[DFT (LDA)] CuInSn6 in R-3, -3.6% uniaxial strain along [1-100]: σ_uniaxial (tensile > 0) = 1.110 GPa
[MACE-MPA-0 (machine-learned potential)] Fe2Mn2Pd3 in R3m (remark: not the ground state): lowest Γ-point phonon frequency excluding acoustic modes (imaginary reported as negative) = 42.06 cm-1